Simulation summary

Q: What does PBEsol+DMFT give for the (11-20) surface of NiAgCu2 in R-3m (3.9 Å film)?
A: The computed electronic band gap is 0.00 eV.

Task: estimate the GGA-PBEsol result for the (1 1 0) surface of VCrIrSi (vanadium chromium iridium silicide) in F$\bar{4}$3m (8.2 Å film).
Answer: computed electronic band gap 0.00 eV

Task: estimate the HISS result for the Z-phase NbCrN (1 0 1) surface (8.3 Å film).
Answer: computed electronic band gap 0.00 eV

Q: What does rMGGAC give for Rb$_{2}$PdBr$_{3}$I in Amm2?
A: The computed electronic band gap is 1.75 eV.